Simulation summary

orthorhombic KTiZr₂O₆ (No. 38) was studied in SevenNet-0 (machine-learned potential) (remark: without LO-TO splitting), where its highest zone-center phonon equals 712 cm⁻¹.